First-principles data

formula & symmetry & method & volume [Å^3/atom] \\
\hline
monoclinic Pm₂O₃ & C2/m & r2SCAN & 15.3 \\
rhombohedral Rh₃MgTl₂F₁₂ & R3̄m & r2SCAN & 15.8 \\
trigonal Al₂Pd₄Sc₃ & P3̄m1 & r2SCAN & 16.7 \\
rhombohedral Zn₃Au₆Sr₂ & R3̄c & r2SCAN & 20.5 \\
trigonal CoBiTlF₆ & P3 & r²SCAN+U & 16.8 \\
monoclinic VIn₃Cl₆ & P2₁/c & r²SCAN+U+rVV10 & 26.4 \\
orthorhombic Al₃Zn₈Ba₃ & Immm & r2SCAN & 22.5 \\
CuCdCl4 & C2/c & r²SCAN+rVV10 & 22.7 \\